DFT results

crystal	case	method	remark	result
Σ55 (9-52)[11-2] symmetric tilt grain boundary in bcc W	-	PBEsol	not checked against measurements	separation work 5.21 J/m²
gas-phase reaction [AlCl2(NH2)]2 → 2 AlCl2(NH2)	-	ωB97M(2)//PBE0-D3(BJ)	not checked against measurements	heat of dissociation at 298 K 276.6 kJ mol⁻¹
acid ionization of [In(C3H4N2)(H2O)5]³⁺ in water to H⁺ and the conjugate base [In(C3H4N2)(OH)(H2O)4]²⁺	ligand, in any protonation state: pyrazole	PBE0-D3(BJ)/SMD//B3LYP-D4 with 12 explicit outer waters	the same calculation in ωB97M-V/SMD missed its lab check; the method's mean absolute error on like measurements is 2.2 log units; a structure keeps a stray imaginary mode	pKa (25 °C) 1.3
the reaction SiF2N(CH3)2* → SiFN(CH3)2* + F* on Ni-terminated δ-Ni2Si(100) (axes b < a < c)	-	r²SCAN+rVV10//rev-vdW-DF2	not checked against measurements	reaction energy for separately adsorbed reactants and products 0.69 eV
a-InGaZnO4 with OH coverage of 6.9 nm⁻²	Cl atom (in Cl3Hf; bonded to Hf; one of 2 alike) of the adsorbed product of the step O-H* + HfCl4 → O-HfCl3* + HCl, coverage 0.86 per nm²	PBEsol ΔSCF on r²SCAN+rVV10 geometries	not checked against measurements; one small patch, and a learned potential made the glass; the surface is metastable, as it has a lower form; the product may have lower forms	Cl 2p3/2 binding energy shift relative to Cl bonded to Hf in gas-phase HfCl4 -2.19 eV
TiI4 adsorbed on N/Ti-terminated TiN(100)	-	detailed balance with unit sticking on RPBE//rev-vdW-DF2	the same calculation in rev-vdW-DF2 missed its lab check on binding energies; an adsorbed state has a lower form, perhaps behind a barrier	log₁₀ of the desorption rate coefficient in s⁻¹ at 200 °C 10.3; log₁₀ of the desorption rate coefficient in s⁻¹ at 300 °C 11.4; log₁₀ of the desorption rate coefficient in s⁻¹ at 400 °C 12.1
gas-phase dissociative ionization e⁻ + AlMe(OAc) → AlMe⁺ + OAc + 2 e⁻	-	PBE0-D3(BJ)//ωB97X-D3(BJ)	not checked against measurements	0 K thermochemical threshold energy 11.79 eV
SiO2(101) (α-cristobalite, single SiOH: 4.9 nm⁻²)	F atom (in C2F3O2; bonded to C; one of 3 alike) of the adsorbed product of the step OH* + CF3COOH → O2CCF3* + H2O, coverage 0.61 per nm²	r²SCAN ΔSCF on r²SCAN+rVV10 geometries	its lab check passed, but had no case like this; the product may have lower forms	F 1s XPS binding energy referred to the vacuum level of the surface before adsorption and calibrated to a single measured peak 694.09 eV
single Cu atom adsorbed on the distorted bare (100) surface of cubic TaN	-	RPBE	the same calculation in r2SCAN+rVV10 missed its lab check on barriers; a soft, vacancy-free slab, unlike the real crystal	adatom migration barrier for hopping in the most favourable direction 0.071 eV; Ea for hopping along the second-fastest diffusion direction 0.221 eV
HfO2:Ti (Pca2₁, Ti on 6.25% of cation sites)	(001) film at -3% biaxial strain, one quasi-random Hf30Ti2O64 cell, lowest unconstrained path found for polarization reversal in 32 formula units	HSE06 on r²SCAN+rVV10 geometries	not checked against measurements; the path passes a structure below both polar states	ferroelectric switching energy barrier 29.3 meV per formula unit
clean (110) surface of molybdenum	reaction Ru(EtCp)2 → Ru(EtCp)* + EtCp* (Ru(EtCp)2 = bis(ethylcyclopentadienyl)ruthenium) at a full inhibitor layer of butanal (bound by butanal → C4H7O* + ½ H2; 5.9 per nm²), less one molecule per cell,, 1.54 nm² cell, gas at 10 Pa	transition-state theory on rev-vdW-DF2//r²SCAN+rVV10	not checked against measurements; from a constrained structure, not a true saddle; the final products' energy is unknown; the inhibitors move aside, over an unknown barrier; with estimated vibrations	log10(r_net / s⁻¹) per site at 150 °C, competing reactions neglected -77.5; log10(r_net / s⁻¹) per site at 250 °C, competing reactions neglected -63.0; log10(r_net / s⁻¹) per site at 350 °C, competing reactions neglected -53.1
polar orthorhombic (Pca21) Hf0.5Zr0.5O2 with Ge on 3.12% of the cation sites	stress-free, one quasi-random Zr16Hf15GeO64 cell, single domain, axis 1 the long one and 3 along the polarization as counted from fluorite	r²SCAN	not checked against measurements	piezoelectric coefficient e33 -1.47 C/m²; piezoelectric coefficient e31 -2.17 C/m²; piezoelectric coefficient e32 -1.70 C/m²; piezoelectric coefficient e15 -0.38 C/m²; piezoelectric coefficient e24 0.75 C/m²